Task: estimate the r2SCAN result for an O atom (neighbours Zn at 1.94 Å (which has 3 O), Zn at 1.97 Å (4 O), Zn at 2.00 Å (4 O), Zn at 2.12 Å (5 O); 3.02 Å from the defect) at an O vacancy (charge +1; the missing O was bonded to 1 In, 1 Ga and 2 Zn; nearest metals Zn at 1.8 Å, Zn at 1.9 Å, Ga at 2.3 Å, In at 2.5 Å and Zn at 2.8 Å) in amorphous In-Ga-Zn-O (In:Ga:Zn = 1:3:6) (remark: a learned potential made the glass; this form is never the stable one in HSE06).
Answer: spin-up minus spin-down s-electron count in the atomic PAW sphere 0.005 electrons and p-projected spin density integrated over the atomic PAW sphere 0.049 electrons

Q: What does LAK on r2SCAN geometries give for an In atom (neighbours O at 2.15, 2.16, 2.22 and 2.23 Å; nearest metal Zn at 2.93 Å; 1.97 Å from the defect) with the most spin in its sphere at an O vacancy (charge +1; the missing O was bonded to 3 In; nearest metals In at 2.0 Å, In at 2.0 Å, In at 2.2 Å, Zn at 3.2 Å and Zn at 3.2 Å) in amorphous indium zinc oxide with an atomic In:Zn ratio of 1:5 (remark: a learned potential made the glass; it may ionize in a larger cell; this form is never the stable one in HSE06)?
A: The spin-up minus spin-down s-electron count in the atomic PAW sphere is 0.081 electrons, the p-projected spin density integrated over the atomic PAW sphere is 0.061 electrons and the l = 2 spin population in the atom's PAW augmentation sphere is 0.003 electrons.

Q: What does r2SCAN give for an In atom (neighbours O at 2.11, 2.16, 2.22 and 2.27 Å; nearest metal In at 3.14 Å; 2.07 Å from the defect) with the most spin in its sphere at an O vacancy (charge +1; the missing O was bonded to 2 In and 2 Zn; nearest metals In at 2.1 Å, Zn at 2.4 Å, In at 2.4 Å, Zn at 2.8 Å and Zn at 3.8 Å) in a-InGaZnO4 (remark: a learned potential made the glass; it may ionize in a larger cell; this form is never the stable one in HSE06)?
A: The spin-up minus spin-down s-electron count in the atomic PAW sphere is 0.133 electrons, the p-projected spin density integrated over the atomic PAW sphere is 0.044 electrons and the l = 2 spin population in the atom's PAW augmentation sphere is 0.003 electrons.

Q: What does r2SCAN give for a Ga atom (neighbours O at 1.87, 1.90, 1.93, 1.96 and 1.99 Å; nearest metal Ga at 2.90 Å; 4.67 Å from the defect) at an O vacancy holding one H (charge 0; as H on metal; the missing O was bonded to 3 Ga; nearest metals Ga at 1.7 Å, Ga at 1.9 Å, Ga at 2.5 Å, Ga at 3.3 Å and Ga at 3.3 Å) in a-Ga2O3 (remark: a learned potential made the glass; this form is never the stable one in HSE06)?
A: The spin-up minus spin-down s-electron count in the atomic PAW sphere is 0.005 electrons, the p-projected spin density integrated over the atomic PAW sphere is 0.004 electrons and the l = 2 spin population in the atom's PAW augmentation sphere is 0.001 electrons.

Q: What does r2SCAN give for an In atom (neighbours O at 2.10, 2.13, 2.14, 2.24 and 2.58 Å; nearest metal Ga at 3.12 Å; 3.55 Å from the defect) with the most spin in its sphere at an O vacancy holding one H (charge 0; as H on metal; the missing O was bonded to 3 Ga; nearest metals Ga at 1.7 Å, Ga at 1.8 Å, Ga at 2.2 Å, Ga at 3.4 Å and Ga at 3.5 Å) in amorphous indium gallium oxide with an atomic In:Ga ratio of 1:5 (remark: a learned potential made the glass; it may ionize in a larger cell; this form is never the stable one in HSE06)?
A: The spin-up minus spin-down s-electron count in the atomic PAW sphere is 0.107 electrons, the p-projected spin density integrated over the atomic PAW sphere is 0.050 electrons and the l = 2 spin population in the atom's PAW augmentation sphere is 0.006 electrons.

Q: What does LAK on r2SCAN geometries give for an In atom (neighbours O at 2.13, 2.15, 2.15, 2.22, 2.24 and 2.26 Å; nearest metal Zn at 2.97 Å; 4.42 Å from the defect) at interstitial H (charge 0; as H on metal; nearest metals Zn at 1.7 Å, In at 2.3 Å, In at 2.5 Å, In at 3.1 Å and Zn at 3.2 Å) in amorphous In-Ga-Zn-O (In:Ga:Zn = 5:1:6) (remark: a learned potential made the glass; the structure isn't a minimum in HSE06; this form is never the stable one in HSE06)?
A: The spin-up minus spin-down s-electron count in the atomic PAW sphere is -0.001 electrons, the p-projected spin density integrated over the atomic PAW sphere is 0.000 electrons and the l = 2 spin population in the atom's PAW augmentation sphere is 0.001 electrons.

Task: estimate the LAK on r2SCAN geometries result for a Zn atom (neighbours O at 1.98, 1.99 and 2.02 Å; H at 1.93 Å; nearest metal Ga at 2.92 Å; 1.77 Å from the defect) at an O vacancy holding one H (charge 0; as H on metal; the missing O was bonded to 2 Ga and 1 Zn; nearest metals Zn at 1.8 Å, Ga at 1.9 Å, Ga at 2.1 Å, Zn at 3.4 Å and Ga at 3.5 Å) in amorphous gallium zinc oxide with an atomic Ga:Zn ratio of 1:1 (remark: a learned potential made the glass; this form is never the stable one in HSE06).
Answer: spin-up minus spin-down s-electron count in the atomic PAW sphere 0.012 electrons, p-projected spin density integrated over the atomic PAW sphere 0.012 electrons and l = 2 spin population in the atom's PAW augmentation sphere 0.013 electrons

Task: estimate the LAK on r2SCAN geometries result for a Ga atom (neighbours O at 1.82, 1.87, 1.89 and 1.89 Å; nearest metal Zn at 2.79 Å; 3.69 Å from the defect) at interstitial H (charge 0; as H on metal; nearest metals Zn at 1.6 Å, Ga at 2.6 Å, Zn at 3.2 Å, Ga at 3.4 Å and In at 3.4 Å) in amorphous In-Ga-Zn oxide (In:Ga:Zn = 1:2:1) (remark: a learned potential made the glass; the structure isn't a minimum in HSE06; this form is never the stable one in HSE06).
Answer: spin-up minus spin-down s-electron count in the atomic PAW sphere -0.003 electrons, p-projected spin density integrated over the atomic PAW sphere -0.001 electrons and l = 2 spin population in the atom's PAW augmentation sphere 0.002 electrons